Computed values

tetragonal ZnTl$_2$SiP$_4$ (No. 121) was studied in HSE06, where its calculated VBM–CBM gap equals 1.25 eV.

trigonal InAl$_5$As$_6$ (No. 156) was studied in HSE06, where its calculated VBM–CBM gap equals 1.81 eV.

Within HSE06, orthorhombic Ba$_4$SeTe$_3$ (No. 47) (-2.4% biaxial strain in the (001) plane, other dimensions held) is found to have a calculated VBM–CBM gap of 2.22 eV.

Cs4Na4Po3Te (I4mm) was studied in B1WC, where its calculated VBM–CBM gap equals 2.31 eV.